Within r2SCAN+SOC, the (010) surface of InGaS2Se (Cm) (7.6 Å film) is found to have an ionization potential (IP) of 6.47 eV.